First-principles data

Calculations on Ga<sub>6</sub>HfTi<sub>5</sub> (Immm, no. 71) with r²SCAN yield a N(E<sub>F</sub>) including spin-orbit coupling of 0.62 per eV per atom. Calculations on BaBi<sub>2</sub>Te<sub>4</sub> (Cmcm, no. 63) with r2SCAN+rVV10 yield a hydrostatic pressure coefficient of the energy gap of 9.9 meV/GPa, a calculated band gap volume deformation potential of -0.40 eV, a calculated volume deformation potential of the minimum direct band gap of 0.30 eV and a bulk modulus −V(∂P/∂V) of 40.5 GPa. With r²SCAN, we obtain for Au5ZnGa (Cmcm) a N(E<sub>F</sub>) including spin-orbit coupling of 0.27 per eV per atom. Calculations on Ba5RhIn (C2/c) with r²SCAN (remark: elastically unstable) yield a density of 4.45 g/cm³. With r²SCAN, we obtain for Ga<sub>3</sub>ThZn<sub>4</sub> (P4/mmm, no. 123) a shortest Ga–Ga bond length of 2.41 Å, a shortest Zn–Ga distance of 2.53 Å and a shortest Th–Ga distance of 3.26 Å. Calculations on LiO<sub>4</sub>ScSi (Pnma, no. 62) with r²SCAN yield a ⟨V<sub>Bader</sub>⟩(Li) of 3.2 Å3, a ⟨V<sub>Bader</sub>⟩(Sc) of 8.5 Å3, a ⟨V<sub>Bader</sub>⟩(Si) of 2.8 Å3 and a ⟨V<sub>Bader</sub>⟩(O) of 15.1 Å3. With r²SCAN, we obtain for Na2S2O6 (P-31m) a shortest S–O distance of 1.46 Å and a shortest Na–O distance of 2.39 Å. With HSE, we obtain for ScBr3 (C2/m) a calculated direct band gap of 4.05 eV, a calculated band-gap energy (incl. SOC) of 3.90 eV and a calculated minimum direct band gap with spin-orbit coupling of 4.00 eV. When ScBr3 (R-3) is measured, the optical gap is 3.5 eV (p to d band edge, approximate, optical absorption).